First-principles data

Crystal  Space group  Method  Remark  Result
strontium platinum oxide (Sr₄PtO₆)  Cmce  HSE06  -  calculated least direct gap 4.02 eV; calculated band gap with spin-orbit coupling 3.91 eV
PbSm2ZrO7  Imma  HSE06  4f levels left out  calculated least direct gap 3.60 eV
MoHg7As7P6  R3  r2SCAN  -  calculated least direct gap 0.83 eV
cesium sodium tantalum telluride (Cs₂NaTaTe₄)  C2/c  HSE06  -  calculated least direct gap 2.23 eV
zinc tin oxide (ZnSn₂O₅)  Cmcm  HSE06  -  calculated least direct gap 3.04 eV; calculated band gap with spin-orbit coupling 2.81 eV; density 6.10 g/cm³; energy above competing phases 72 meV/atom
CsY₂CuTeSe₃  Cmcm  HSE06  -  calculated least direct gap 2.11 eV; calculated band gap with spin-orbit coupling 1.76 eV
CsNaGeSi₅As₆  P2₁/m  HSE06  -  calculated least direct gap 1.90 eV
sodium indium telluride (NaInTe)  Pnma  HSE06  -  calculated least direct gap 0.33 eV; calculated band gap with spin-orbit coupling 0.30 eV